First-principles data

With PBEsol ΔSCF on r2SCAN+rVV10 geometries, we obtain for a Ti atom (bonded to 4 I, and to 3 Si and 4 Ni of the surface) of intact adsorbed TiI4 on clean NiSi(010) (Pnma setting, b the shortest axis) (0.89 nm⁻² coverage) (remark: its lab check passed, but had no case like this; the thin slab distorts; the surface is metastable, as it has a lower form; partly dissociated, with a bond stretched by over 18%; its calibration, in a metal, may not carry over; at best metastable, as a reacted form is lower; less sure for a transition metal in a compound) a Ti 2p3/2 core-level binding energy relative to E_F (calibrated against one experimental peak) of 454.45 eV. Calculations on an O atom (bonded to 4 In; 2.77 Å from the defect) at an O vacancy holding one H (charge -1; as H on metal; the missing O was bonded to 3 In and 1 Zn; nearest metals In at 1.9 Å, In at 2.1 Å, In at 2.6 Å, Zn at 2.7 Å and In at 2.9 Å) in amorphous In-Zn-O with In:Zn = 2:1 with HSE06 on r2SCAN geometries (remark: such values missed their lab check; a learned potential made the glass; it may ionize in a larger cell; metals trap two of the electrons, and in HSE06 such forms are almost never as stable as charge +1) yield a ¹⁷O quadrupolar coupling constant C_Q of -2.17 MHz. Calculations on a single Xe atom on suspended graphene containing a hexavacancy (one C6 ring removed) with rev-vdW-DF2 on r2SCAN+rVV10 geometries (remark: r2SCAN+rVV10 missed its lab check on the few such cases measured) yield an E_ad at the equilibrium physisorption distance (negative means bound) of -0.168 eV. With RPBE//rev-vdW-DF2, we obtain for the reaction Rh(cod)(Cp)* → Rh(cod)* + (Cp)* on Rh(211) precovered with 7.3 CO per nm² (1.78 nm² cell, cod: 1,5-cyclooctadiene) an E_TS relative to the gas-phase reactant of 2.55 eV and a difference in gas-referenced transition-state energy between the covered and clean surfaces (covered − clean) of 2.27 eV. Calculations on CHOH on acac-precovered Mo(110) (2.3 acac/nm²) (1.75 nm² cell, acac: acetylacetonate) with rev-vdW-DF2 (remark: the layer has a lower arrangement that the search missed) yield a nearest-neighbour C_ads–Mo_surf distance of 2.17 Å, a nearest-neighbour H_ads–Mo_surf distance of 2.12 Å, a nearest-neighbour O_ads–Mo_surf distance of 2.35 Å, a C–H bond length in the adsorbate of 1.13 Å, a C–O bond length in the adsorbate of 1.45 Å and an O–H bond length in the adsorbate of 1.00 Å. With PBEsol ΔSCF on r2SCAN+rVV10 geometries, we obtain for a C atom (in C2H5; bonded to 2 H and C, and to 3 Ta of the surface) of reacted EtSH (split into C2H5 (on Ta), S (on Ta) and H (on Ta)) on bare θ-TaN(0001), ending in Ta (1.12 nm⁻² coverage) (remark: not checked against measurements; the surface is metastable, as it has a lower form; other products may be lower) a core-level C 1s binding-energy shift (relative to C bonded to 2 H, C and S in gaseous EtSH, after adding the adsorbate-free surface's work function) of -1.55 eV. Calculations on an ordered monolayer of the thiol C12H23F3S (R-SH → RS* + ½ H2, R = 12,12,12-trifluorododecyl) on bare Ir(111) surface (packing density 3.93 molecules/nm², 1 per supercell) with rev-vdW-DF2 (remark: this kind of calculation missed its lab check; such tilts were far too large) yield a tail-group tilt (from surface normal) of 46 °. Calculations on a Zn atom (bonded to 4 O; 2.58 Å from the defect) at an O vacancy (charge +2; the missing O was bonded to 2 In and 2 Zn; nearest metals Zn at 1.8 Å, In at 2.6 Å, Zn at 2.6 Å, In at 2.7 Å and In at 3.4 Å) in amorphous multicomponent oxide with In, Ga and Zn cations in a mole ratio of 2:1:3 with HSE06 on r2SCAN geometries (remark: such values missed their lab check; a learned potential made the glass; includes a lasting rearrangement of the glass) yield a ⁶⁷Zn quadrupole coupling constant (C_Q) of 18.9 MHz. Calculations on the Mg_{Al}-Y_{Al} complex in 2H-aluminum nitride (charge -1, atom: N with 2 Al at 1.81 Å, 1 Mg at 2.03 Å and 1 Y at 2.12 Å, 2.0 Å from the defect) with r2SCAN yield a N Bader charge q (ground state) of -2.22 e and a Bader charge difference Δq of N (defective minus pristine crystal) of 0.18 e. Calculations on Al on Ga's site next to Be on Ga's site in β-Ga2O3 (C2/m) (charge +1, spin 1, on the Ga site with 4 O at a mean 1.84 Å and the Ga site with 6 O at a mean 2.00 Å, about C1 symmetry) with HSE06 yield a sum of Al atomic spin populations of 0.00 electrons, a sum of Be atomic spin populations of -0.01 electrons, a sum of Ga atomic spin populations of -0.04 electrons and a sum of O atomic spin populations of 2.05 electrons. Calculations on Au diffusion by exchange with a vacancy in niobium carbide (Fm-3m) (C-site substitutional–vacancy pair, vacancy also on the C site) with RPBE on r2SCAN geometries (remark: not checked against measurements; the ideal crystal is unstable in this method) yield an E_b(solute–vacancy), with E_b > 0 for attraction of 0.02 eV. Calculations on a layer of atomic F on the Cu(100) surface (5.1 F atoms/nm²) with RPBE on rescaled rev-vdW-DF2 geometries (remark: the same calculation in rev-vdW-DF2 missed its lab check on pure metals) yield a mean adsorption energy per adsorbed F atom with respect to gaseous HF minus 0.5 H2, negative = exothermic of -0.11 eV.